First-principles data

Compound & Space group & System & Method & Work function Φ [eV] \\
\hline
RhB & P63/mmc & (10-11) surface & r²SCAN & 5.24 \\